Formula  System  Method  Closest N(ads)–Rh(surf) contact [Å]  d_N–H of the adsorbed species [Å]
Cl-precovered Rh(111) (4.0 Cl per nm²) with adsorbed NH3  lateral cell area: 1.01 nm²  rev-vdW-DF2  2.14  1.02